Calculated properties

Mg2Mn3O8 in P63mc, (10-13) surface; r2SCAN+U (remark: may be polar); specific surface energy: 1.4 J m⁻²